First-principles data

Task: estimate the r2SCAN result for a neutral As vacancy in chalcopyrite CdSiAs2 (space group I-42d) (As-rich).
Answer: formation energy before relaxation 3.20 eV

Task: estimate the r2SCAN result for the neutral v_B defect in ditungsten boride (W₂B) (space group I4/mcm) (in the boron-rich limit).
Answer: formation energy before relaxation 2.09 eV and ΔM_tot 0.0 μ_B

Task: estimate the r2SCAN result for the neutral v_Al defect in Al₃FeSi₂ (space group Pbcn) (lattice site 8d, (x, y, z) = (0.14, 0.37, 0.14), μ_Al at the Al-rich limit).
Answer: formation energy before relaxation 2.07 eV and ΔM_tot 0.0 μ_B

Q: What does r2SCAN give for the neutral v_Cu defect in Ag₂Cu₅ (space group C2/m) (4i site at (0.46, 0, 0.28), Cu-rich conditions)?
A: The formation energy before relaxation is 0.96 eV and the ΔM_tot is 0.0 μ_B.

Q: What does r2SCAN+rVV10 give for a neutral K vacancy in K4Ho3BiTe8 (space group R-3m) (site 3a at 0 0 0, K-rich)?
A: The formation energy before relaxation is 3.14 eV.

Task: estimate the r2SCAN result for the neutral v_Ti defect in NbTi₅C₆ (space group C2/m) (lattice site 2a (0 0 0), μ_Ti at the Ti-rich limit).
Answer: formation energy before relaxation 8.87 eV and ΔM_tot 0.0 μ_B

Task: estimate the r2SCAN result for the neutral v_Hf defect in ZrHf₇O₁₆ (space group P1) (lattice site 1a (0.05 0.55 0.07), μ_Hf at the Hf-rich limit).
Answer: formation energy before relaxation 18.75 eV and ΔM_tot 2 μ_B

Task: estimate the r2SCAN result for the neutral v_Fe defect in oP10-iron tetraboride (in the iron-rich limit).
Answer: formation energy before relaxation 2.27 eV

Task: estimate the r2SCAN result for the neutral v_Ga defect in GaY₃O₆ (space group Cmc2₁) (in the gallium-rich limit).
Answer: formation energy before relaxation 9.59 eV and ΔM_tot 1 μ_B

Task: estimate the r2SCAN result for the neutral v_Ti defect in Ir₅TiMg₂B₂ (space group P4/mbm) (in the titanium-rich limit).
Answer: formation energy before relaxation 4.65 eV and ΔM_tot 0.0 μ_B

Task: estimate the r2SCAN+rVV10 result for the neutral v_Ba defect in Ag₄Ba₄Si₂Te₉ (space group Pbam) (in the barium-rich limit).
Answer: formation energy before relaxation 5.33 eV and ΔM_tot 0.0 μ_B

Q: What does r2SCAN give for the neutral v_S defect in spinel MnLu₂S₄ (in the sulfur-rich limit)?
A: The formation energy before relaxation is 5.14 eV and the ΔM_tot is 0.0 μ_B.

Task: estimate the r2SCAN result for the neutral v_Ti defect in Rh₅Ti₃ (space group Pbam) (lattice site 2a (0 0 0), μ_Ti at the Ti-rich limit).
Answer: formation energy before relaxation 3.79 eV and ΔM_tot 0.0 μ_B

Q: What does r2SCAN give for the neutral v_Y defect in yttrium disilicate (Y₂Si₂O₇) (space group P2₁/m) (in the yttrium-rich limit)?
A: The formation energy before relaxation is 17.46 eV and the ΔM_tot is 3 μ_B.

Q: What does r2SCAN give for the neutral v_Ag defect in kesterite ZnAg₂GeS₄ (space group I4̄) (2c site (0, 0.5, 0.25), under Ag-rich conditions)?
A: The formation energy before relaxation is 1.20 eV.

Q: What does r2SCAN give for a neutral Si vacancy in β-ZrSi (space group Cmcm) (Si-rich)?
A: The formation energy before relaxation is 2.96 eV and the ΔM_tot is 0.0 μ_B.